Calculated properties

Cu3NbSe2S2 (space group No. 35) (under biaxial strain of +1% in the (001) plane, other dimensions fixed) was studied in DFT-r2SCAN, where its hole eff. mass (directional harmonic avg.) equals 0.708 mₑ, its ΔE vs. the undeformed cell equals 1.219 meV atom⁻¹ and its half-trace of the in-plane stress tensor (compression negative) equals 1.069 GPa.

CSi2O6 (space group No. 21) was studied in DFT (LDA) (remark: doubtful), where its hole eff. mass (directional harmonic avg.) equals 2.421 mₑ.

Within DFT-r2SCAN, TiSi2O6 (space group No. 5) (ε_[010] = -1%, uniaxial) is found to have a hole eff. mass (directional harmonic avg.) of 2.773 mₑ, a ΔE vs. the undeformed cell of 0.451 meV atom⁻¹ and a uniaxial stress (+ tensile, − compressive) of -0.540 GPa.

Within DFT-PBE, ordered PbZr0.6Hf0.4O3 (space group No. 160) (remark: doubtful) is found to have a hole eff. mass (directional harmonic avg.) of 0.944 mₑ.

Within DFT-PBE, KScTi2O6 (space group Amm2) is found to have a hole eff. mass (directional harmonic avg.) of 1.730 mₑ.

Within DFT-PBE, LiMg6CrO8 (space group No. 123) (remark: doubtful: the gap is so narrow that the bands may be inverted) is found to have a hole eff. mass (directional harmonic avg.) of 3.898 mₑ.

LaNaOS (space group No. 129) was studied in DFT (LDA), where its hole eff. mass (directional harmonic avg.) equals 0.743 mₑ.

LiSbS2 (space group No. 164) was studied in DFT-PBE, where its hole eff. mass (directional harmonic avg.) equals 0.680 mₑ, its G_VRH equals 21.94 GPa, its isotropic Young's modulus in the Voigt–Reuss–Hill (VRH) scheme equals 56.04 GPa, its single-crystal elastic constant C11 equals 93.21 GPa and its single-crystal elastic constant C12 equals 29.66 GPa.